Computed values

## beta-gallium oxide, Ca substituting for Ga neighboring a missing O atom (CaGa–VO), Ga site: 4-fold O coordination, mean distance 1.84 Å, O site: 3-fold Ga coordination, mean distance 1.91 Å, net moment 2 μB (q = +3) and 1 μB (q = +2)
HISS results
remark: such values missed their lab check
free-to-bound emission linewidth at 0 K (electron capture in charge state +3): 0.60 eV